r2SCAN+rVV10 gives La3Au2As4 (space group C2/m) an elastic stiffness C22 of 125 GPa and an elastic stiffness C23 of 38.9 GPa.
r2SCAN meta-GGA gives Zr2MnFe (space group P4/mmm) an elastic stiffness C44 of 32.6 GPa.
r2SCAN meta-GGA predicts that Sc$_{6}$GeS$_{4}$ (space group Cmcm) has an elastic stiffness C44 of 28.8 GPa.
r2SCAN meta-GGA gives intermetallic Sc$_{2}$Mn$_{3}$Ir (space group C2/m) an elastic stiffness C44 of 79.6 GPa, an elastic stiffness C55 of 75.5 GPa, an elastic stiffness C66 of 58.3 GPa, an elastic stiffness C15 of -20.0 GPa, an elastic stiffness C25 of 10.7 GPa and an elastic stiffness C35 of -1.3 GPa.